At the DFT-HSE06 level, a Zn atom (bonded to 4 O at 1.91 to 2.17 Å; 2.3 Å from the defect's centre; 0.2 Å into the amorphous HfO2 from the interface) at interstitial H (charge +1; 1.0 Å into the amorphous InGaZnO4 from the interface) in a stack of amorphous InGaZnO4 capped with amorphous HfO2 (remark: one small model of the interface) shows a Zn IAO charge (ground state) of 1.51 e.

At the DFT-HSE06 level, a Zn atom (bonded to 3 O at 1.94 to 2.05 Å and 1 N at 2.21 Å; bonded to the added N; 0.3 Å into the amorphous InGaZn4O7 from the interface) at an O vacancy with 2 N in place of 2 O beside it (charge +5; spin moment 1 μB; 0.9 Å into the amorphous Al2O3 from the interface) in a stack of amorphous Al2O3 on amorphous InGaZn4O7 (remark: one small model of the interface; includes a wider rearrangement of the stack; atoms move off their sites) shows a Zn IAO charge (ground state) of 1.49 e.